First-principles data

Within r2SCAN, Ti6Al2C [No. 189] (in the Ti6Ga2C lattice) is found to have an average nearest-neighbor distance of 2.488 Å and a mean Al-site bond distance (CN = 9) of 2.691 Å.
2H-SnS2 [No. 164] ([0001]–[11-20] shear strain: +0.75%) was studied in HSE06+D3, where its average nearest-neighbor distance equals 2.556 Å, its minimum distance from Sn to its nearest neighbors equals 2.556 Å and its distance from Sn to its farthest first-shell neighbor equals 2.558 Å.
V3MoS5Se3 [No. 156] (in the W3MoS5Se3 lattice) was studied in r2SCAN+D3(BJ), where its average nearest-neighbor distance equals 2.395 Å and its mean V-site bond distance (CN = 6) equals 2.413 Å.
CsRb2InBr3Cl [Pm] (+1.6% biaxial strain in the (001) plane, other dimensions held) was studied in r2SCAN, where its average nearest-neighbor distance equals 3.339 Å, its minimum distance from Cl to its nearest neighbors equals 3.267 Å and its distance from Cl to its farthest first-shell neighbor equals 3.650 Å.
ZrSn3S7Se [R3m] (on the lattice of TiSn3S7Se) was studied in r2SCAN, where its average nearest-neighbor distance equals 2.580 Å and its mean Zr-site bond distance (CN = 6) equals 2.570 Å.
Ga2B4As3Sb3 [P3m1] (+2% biaxial strain in the (0001) plane, other dimensions held) was studied in r2SCAN, where its average nearest-neighbor distance equals 2.247 Å, its minimum distance from B to its nearest neighbors equals 2.075 Å and its distance from B to its farthest first-shell neighbor equals 2.333 Å.
Within r2SCAN, Ti3Au [No. 123] (in the Ti3Cu lattice) is found to have an average nearest-neighbor distance of 2.769 Å and a mean Au-site bond distance (CN = 12) of 2.823 Å.
Within r2SCAN, Sc3RuAg2 [P4/mmm] (on the lattice of Sc3RuPt2) is found to have an average nearest-neighbor distance of 2.791 Å and a mean Ag-site bond distance (CN = 14) of 3.023 Å.